Computed values

Crystal, Symmetry, Method, Formation energy [eV/atom]
MgP2Sn2, #166, OFR2, -0.2
Al2Hf6NP, #12, HSE, -0.9
Ir3O8W, #71, r²SCAN+rVV10, -1.3
ordered Mg0.4Cd0.4Zn0.2S, #44, vdW-DF-cx, -1.0